Calculations on Cd2 Sc1 (space group P6/mmm) with DFT-PBEsol yield a formation energy of -0.29 eV per atom.